{"compound": "ZnCd5SeSTe4", "space_group": "P3m1", "system": "2 + 2 superlattice", "method": "r²SCAN", "effective mass of electrons [m_e]": 0.11}
{"compound": "Ga2Se2Te", "space_group": "I41md", "method": "HSE", "absorption edge at α = 10 μm⁻¹ [eV]": 3.390, "reflectance (589 nm) [%]": 20.48, "n(589 nm)": 2.653, "Im(ñ) at 589 nm": 0.000, "n(193 nm)": 2.299, "Im(ñ) at 193 nm": 2.083}